{"compound": "c-Si", "system": "vanadium interstitial, charge +1, spin 2, about D2d symmetry, nucleus: Si with 4 Si at 2.35 to 2.41 Å and 1 V at 2.74 Å, 2.74 Å from the atom with the most spin, mean of 4 alike", "method": "DFT-HSE06", "remark": "the ground state is unsure; the isotropic part lacks core polarization", "smallest-magnitude principal value of the ²⁹Si hyperfine tensor [MHz]": 1.09, "middle principal silicon-29 HFC value by magnitude [MHz]": 7.13, "²⁹Si HF tensor principal value A_ii (largest in magnitude) [MHz]": 8.14}